PBEsol on HSE06 geometries gives C on O's site with added H (charge +7; 4.5 Å into the amorphous InGaZnO4 from the interface; nearest its centre are O at 1.2 Å, C at 1.8 Å and H at 1.8 Å) in a stack of amorphous SiO2 on amorphous InGaZnO4 (remark: atoms' shifts narrowly missed their lab check; one small model of the interface; includes a wider rearrangement of the stack; an unsure alignment; atoms move off their sites) an initial-state In 3d binding energy shift due to the defect, for a single atom 2.9 Å from the defect centre of 1.19 eV, an initial-state O 1s binding energy shift due to the defect, for a single atom 3.1 Å from the defect centre of 1.70 eV, an initial-state Ga 2p binding energy shift due to the defect, for a single atom 3.8 Å from the defect centre of -0.05 eV, an initial-state Ga 2p binding energy shift due to the defect, for a single atom 3.9 Å from the defect centre of 0.63 eV, an initial-state O 1s binding energy shift due to the defect, for a single atom 4.0 Å from the defect centre of 0.71 eV and an initial-state Ga 2p binding energy shift due to the defect, for a single atom 4.1 Å from the defect centre of 1.15 eV. PBEsol on HSE06 geometries predicts that an O vacancy (charge +2; 0.8 Å into the amorphous Al2O3 from the interface; nearest its centre are In at 2.5 Å, Al at 2.9 Å and O at 2.9 Å) in a stack of Al2O3 film on a cation-terminated (001) In0.5Ga0.5As substrate (remark: atoms' shifts narrowly missed their lab check; one small model of the interface; the alloy is an ordered stand-in; atoms move off their sites) has an initial-state In 3d binding energy shift due to the defect, for a single atom 2.5 Å from the defect centre of 0.98 eV, an initial-state Al 2p binding energy shift due to the defect, for a single atom 2.9 Å from the defect centre of 0.69 eV, an initial-state contribution to the defect-induced O 1s binding-energy shift ΔEB of an individual atom 2.9 Å from the defect center (algebraically lower of 2 distinct shifts at that distance) of 0.52 eV, an initial-state O 1s BE shift due to the defect for the atom with the higher of 2 distinct values 2.9 Å from its center of 0.81 eV, an initial-state Ga 2p binding energy shift due to the defect, for a single atom 3.2 Å from the defect centre of 0.75 eV and an initial-state O 1s binding energy shift due to the defect, for a single atom 3.2 Å from the defect centre of 0.93 eV. PBEsol on HSE06 geometries gives Al on Zn's site with added H (charge +2; 3.6 Å into the amorphous InGaZn4O7 from the interface; nearest its centre are Al at 1.4 Å, H at 1.4 Å and O at 1.7 Å) in a stack of amorphous HfO2 on amorphous InGaZn4O7 (remark: atoms' shifts narrowly missed their lab check; one small model of the interface) an initial-state In 3d binding energy shift due to the defect, for a single atom 2.9 Å from the defect centre of 0.38 eV, an initial-state Zn 2p binding energy shift due to the defect, for a single atom 2.9 Å from the defect centre of 0.21 eV, an initial-state O 1s binding energy shift due to the defect, for a single atom 3.1 Å from the defect centre of 0.48 eV, an initial-state O 1s binding energy shift due to the defect, for a single atom 3.3 Å from the defect centre of 0.21 eV, an initial-state Ga 2p binding energy shift due to the defect, for a single atom 3.4 Å from the defect centre of 0.52 eV and an initial-state Zn 2p binding energy shift due to the defect, for a single atom 3.6 Å from the defect centre of 0.48 eV.